[GGA-PBE] Sb2Se2Te, neutral Se vacancy (3-fold site) in a sheet, under -1.5% of biaxial strain in its plane, 35-atom cell, from the pure elements: defect formation energy = 1.46 eV
[r2SCAN+D3(BJ)] ordered W0.75Mo0.25S2 (No. 187), neutral Mo antisite on the W site (Mo_{W}) (site 2 of 2), relative to the pure elements, supercell of 48 atoms: defect formation energy = -0.22 eV
[GGA-PBEsol] Ti2PtAu (P4/mmm), neutral H interstitial, 32-atom cell, from the pure elements: defect formation energy = -0.19 eV
[PW91] HfNbCrN3 (P3m1), neutral Hf vacancy, 24-atom cell, from the pure elements (remark: doubtful: it includes the strain energy of another functional's geometry): defect formation energy = 1.20 eV
[GGA-PBE] Zn3SSe2 (No. 156), neutral S self-interstitial (S_{i}), relative to the pure elements, supercell of 24 atoms: defect formation energy = 1.97 eV
[r²SCAN] Sr2HfTiO6 (I4/m), neutral Hf-on-Ti antisite, 40-atom cell, from the pure elements: defect formation energy = -0.75 eV
[r2SCAN+rVV10] Bi2SnSb2Te7 (No. 164), neutral Sn antisite on the Bi site (Sn_{Bi}), relative to the pure elements, supercell of 36 atoms (remark: doubtful: it includes the strain energy of another functional's geometry): defect formation energy = 0.10 eV
[PET-OMat-S (machine-learned potential)] NiPdSi2 (No. 11), neutral missing Si atom (v_{Si}) (8-fold site), relative to the pure elements, supercell of 32 atoms: defect formation energy = 1.06 eV
[SevenNet-0 (machine-learned potential)] MgCd2Zn3O6 (Cm), neutral O interstitial, 36-atom cell, from the pure elements: defect formation energy = 0.94 eV
[MACE-MPA-0 (machine-learned potential)] SnPbSe2 (P4/mmm), neutral Pb-on-Se antisite (next to 4 Pb and 2 Sn), 32-atom cell, from the pure elements: defect formation energy = 2.21 eV
[PBE+D3(BJ)] ordered In0.5Ga0.5N (No. 160), neutral missing N atom (v_{N}) (next to 3 Ga and 1 In), relative to the pure elements, supercell of 28 atoms (remark: doubtful: it includes the strain energy of another functional's geometry): defect formation energy = 2.55 eV
[PET-OMat-S (machine-learned potential)] Sn2CuCo (No. 164), neutral Cu antisite on the Co site (Cu_{Co}), relative to the pure elements, supercell of 36 atoms: defect formation energy = 0.12 eV
[PET-OMat-S (machine-learned potential)] Ti3Hf2CN4 (No. 160), neutral N self-interstitial (N_{i}), relative to the pure elements, supercell of 40 atoms: defect formation energy = 3.25 eV
[DFT-LDA] InSc2YN4 (No. 10), neutral Y antisite on the In site (Y_{In}), relative to the pure elements, supercell of 32 atoms (remark: doubtful: it includes the strain energy of another functional's geometry): defect formation energy = -4.39 eV
[GGA-PBEsol] ordered GaP0.5As0.5 (No. 160), neutral P antisite on the As site (P_{As}) (site 1 of 2), relative to the pure elements, supercell of 32 atoms: defect formation energy = -0.20 eV
[GGA-PBE] AlInO3 (No. 161), neutral In antisite on the Al site (In_{Al}), relative to the pure elements, supercell of 40 atoms (remark: doubtful): defect formation energy = 4.41 eV
[WC] AlScO3 (No. 155), neutral missing Al atom (v_{Al}), relative to the pure elements, supercell of 40 atoms (remark: doubtful: it includes the strain energy of another functional's geometry): defect formation energy = 12.10 eV
[PBE+D3(BJ)] Sn3HfS7Se (No. 156), neutral missing S atom (v_{S}) (site 1 of 7), relative to the pure elements, supercell of 36 atoms: defect formation energy = 3.98 eV
[MACE-MPA-0 (machine-learned potential)] AlWTiC (No. 164), neutral missing W atom (v_{W}), relative to the pure elements, supercell of 32 atoms: defect formation energy = 2.01 eV
[PET-OMat-S (machine-learned potential)] ordered Cd0.5Hg0.5Se (No. 156), neutral missing Hg atom (v_{Hg}), relative to the pure elements, supercell of 36 atoms: defect formation energy = 1.93 eV
[r²SCAN] ordered Hf0.25Zr0.25Ti0.5O2 (No. 25), neutral O self-interstitial (O_{i}), relative to the pure elements, supercell of 48 atoms (remark: doubtful: the cells may differ in a second way, such as a distortion that only some of them made, so their differences needn't come from the stated change): defect formation energy = 0.60 eV
[MACE-MPA-0 (machine-learned potential)] 1T-TiSe2 (No. 164), neutral Li at an interstitial site (Li_{i}), in-plane strain: -3.6% biaxial, plane: (0001), cell size: 27 atoms, μ_Ti at the Ti-rich limit (remark: doubtful: it includes the strain energy of another functional's geometry): defect formation energy = -1.34 eV
[r²SCAN] Ir3LaGe2 (No. 191), neutral missing La atom (v_{La}), relative to the pure elements, supercell of 36 atoms: defect formation energy = 4.63 eV
[GGA-PBEsol] ordered Zr0.25Ti0.75O2 (No. 6), neutral missing O atom (v_{O}) (site 6 of 8), relative to the pure elements, supercell of 24 atoms: defect formation energy = 6.24 eV